F adatom overlayer on Mo(321), periodic surface cell of 1.11 square nanometres by r2SCAN+rVV10//rev-vdW-DF2 (remark: the surface itself rearranges; may be too high, as it was run without spin; may be far too high, as forms that rebuild the surface were set aside) => mean energy of formation per adsorbate from F2(g) at 23.4 per nm² -3.69 eV